BLYP predicts that the (10-10) facet of trigonal HfTi2N3 in P-3m1, #164 (10.6 Å thick film) (remark: doubtful: it includes the strain energy of another functional's geometry) has a specific surface energy of 2.20 J m-2.
DFT-LDA predicts that the (100) surface of Zn5Se4Te in I-4m2 (8.3 Å film) (remark: doubtful: it includes the strain energy of another functional's geometry) has a specific surface energy of 0.55 J m-2.
DFT (PBEsol) predicts that the (1 0 0) facet of orthorhombic CoAuSi2 in Pmn2_1, #31 (10.5 Å thick film) (remark: doubtful: it includes the strain energy of another functional's geometry) has a specific surface energy of 1.77 J m-2.
DFT (PBEsol) predicts that the (10-10) facet of wurtzite ZnSe in P6_3mc, #186 (3.5 Å thick film) (remark: doubtful: it includes the strain energy of another functional's geometry) has a specific surface energy of 0.39 J m-2. Measurements on ZnSe (F-43m) find a surface energy of 0.6 J/m² ((110) face, fracture energy, fracture experiments).
MACE-MPA-0 (machine-learned potential) predicts that the (1 0 0) facet of orthorhombic La2PtAlSi2 in Imm2, #44 (4.3 Å thick film) has a specific surface energy of 1.03 J m-2.
rigid-ion Morse (force field) gives the (001) surface of monoclinic ZrO2 in P21/c (5.2 Å film) a specific surface energy of 2.24 J m-2. Experimentally, ZrO2 (monoclinic, P21/c) has a mean surface energy of 1.9 J/m² (surface enthalpy, derived from calorimetric data).
revPBE gives the (0 1 0) facet of orthorhombic InGa2P3 in Imm2, #44 (17.7 Å thick film) (remark: doubtful: it includes the strain energy of another functional's geometry) a specific surface energy of 0.60 J m-2.
Buckingham (force field) predicts that the (1 0 0) facet of TiO2(B) (5.8 Å thick film) (remark: doubtful) has a specific surface energy of 1.13 J m-2. As measured, TiO2 (rutile, P42/mnm) has a mean surface energy of 2.2 J/m² (anhydrous surface).